perturbation theory (r2SCAN) run on In3 S3 Tl1 [Pnnm, orthorhombic], temperature: 600, bands: hse06, carriers: electrons, doping: 19 finished: electronic permittivity, as AMSET was given it = 8.8
perturbation theory (r2SCAN) run on ordered GeSe0.5S0.5 [Pmc2_1, orthorhombic], temperature: 600, bands: hse06, carriers: holes, doping: 19 finished: electronic permittivity, as AMSET was given it = 11.8
perturbation theory (r2SCAN) run on As1 Hg1 P1 [Pna2_1, orthorhombic], temperature: 600, bands: hse06, carriers: holes, doping: 19 finished: electronic permittivity, as AMSET was given it = 13.0
perturbation theory (r2SCAN) run on ordered RbGa0.5Al0.5Sn2 [P2_1, monoclinic], temperature: 900, bands: hse06, carriers: holes, doping: 19 finished: electronic permittivity, as AMSET was given it = 19.6
perturbation theory (r2SCAN) run on molybdenum(VI) oxide [Pc, monoclinic], temperature: 900, bands: hse06, carriers: electrons, doping: 19 finished: electronic permittivity, as AMSET was given it = 5.4
perturbation theory (r2SCAN) run on As2 Hg1 [P4_32_12, tetragonal] finished: electronic permittivity, as AMSET was given it = 14.4
perturbation theory (r2SCAN) run on TlNbSe3 [P212121], temperature: 600, bands: hse06, carriers: electrons, doping: 19 finished: electronic permittivity, as AMSET was given it = 14.6
perturbation theory (r2SCAN) run on Cs2 Ni1 Te2 [Pbam, orthorhombic], temperature: 600, bands: hse06, carriers: electrons, doping: 21 finished: electronic permittivity, as AMSET was given it = 6.8